Crystal  Symmetry  System  Theory  Remark  Result
Si(C2H4NO2)(OH)5²⁻ ion in water solution  -  octahedral, singlet, ligand bound by 1 amine N; ligand, in any protonation state: glycinate  ωB97M-V/SMD//B3LYP-D4 with no outer waters  -  IAO partial charge of Si 1.80 e; intrinsic atomic orbital charge on the glycinate ligand -0.74 e; average IAO charge per hydroxide ligand -0.61 e; q_IAO(most positive H) 0.374 e
stack of α-In2Se3 (fourfold side down), α-In2Se3 (fourfold side down) and α-In2Se3 (fourfold side up) (bottom to top) in AbBcA BaAcB AcBbA stacking  -  bottom-up stacking notation, uppercase anions  optB86b-vdW  not checked against measurements; rough, as the gap is nearly or fully closed  electrostatic potential offset of layer 2 relative to layer 1 (averaged over each layer's atoms, layers labelled from the bottom) -769.8 mV; electrostatic potential offset of layer 3 relative to layer 2 (averaged over each layer's atoms, layers labelled from the bottom) 86.5 mV
Q³ α-cristobalite SiO2(101) surface (4.9 SiOH nm⁻²)  -  band of the antisymmetric C-H stretch of CH3 bonded to N (the lower in wavenumber of 2 such; 2 modes per cell) at the reacting site after the step O-H* + SiMe2(NMe2)2 → O-SiMe(NMe2)2* + CH4, in-plane cell area of 1.6 nm²  r²SCAN+rVV10  such values missed their lab check in r2SCAN+rVV10; the product may have lower forms  ω_harm (intensity-weighted mean) 2997 cm^-1; anharmonic vibrational frequency in the Morse approximation 2870 cm^-1; harmonic wavenumber ν̃ of the deuterated analogue (D instead of H) 2219 cm^-1
SiHCl3* → SiHCl2* + Cl* on Si-terminated HfSi(210) (b < c < a)  -  -  optB88-vdW//rev-vdW-DF2  the same calculation in rev-vdW-DF2 missed its lab check; the barrier may be too low, as DFT didn't follow the whole path; it probably has a faster way to split  Ea from the adsorbed reactant 0.05 eV; transition-state energy referenced to the vapour-phase reactant -1.63 eV
InGaZnO4  P2/m  indium-site vacancy, Ga and Zn ordered in rows, charge -1, spin 1, on the In site with 6 O at a mean 2.19 Å, about C2h symmetry, nucleus: Ga with 5 O at 1.87 to 2.17 Å, 4.8 Å from the atom with the most spin, mean of 4 alike  r²SCAN on HSE06 geometries  this charge is never the stable one; the isotropic part lacks core polarization; in a test radical the isotropic part was over 25% off the all-electron value  A_iso(⁶⁹Ga) -3.76 MHz; ⁶⁹Ga anisotropic hyperfine parameter b (A∥ = a + 2b) 0.15 MHz
otherwise H-terminated Si(001)-2×1  -  band of the wag of BH2 bonded to Ge and Si (one mode per cell) at the reacting site after the step B2H6(g) → BH3* + BH3(g) (at the two atoms of one dimer (bare Si and bare Ge)), in-plane cell area of 2.4 nm²  DFT-PBEsol  not checked against measurements; the product may have lower forms  surface-normal component of the infrared intensity per cell 0.0 km/mol
splitting of the Si–Cl bond in Si(SiH3)3–Cl (a cluster mimicking Si after halogen-based etching) on reaction with H3PO4 under aqueous conditions  -  extra explicit waters: 3, etchant: 1 M, mechanism: associative  B3LYP-D4/C-PCM  this method missed its lab check; rough, as its top isn't a saddle  Gibbs free energy rise ΔG (25 °C, between the two barrier-defining points of ωB97M-V) 66.4 kJ/mol
Ge-doped tetragonal Hf0.25Zr0.75O2 (P42/nmc) with 6.25% of the cation sites substituted  -  0 GPa, Zr23Hf7Ge2O64 quasirandom supercell, single configuration  r²SCAN+rVV10  not checked against measurements  pseudocubic lattice parameter, shortest axis 5.062 Å; bpc (apc ≤ bpc ≤ cpc) 5.065 Å; length of the longest pseudocubic cell edge 5.202 Å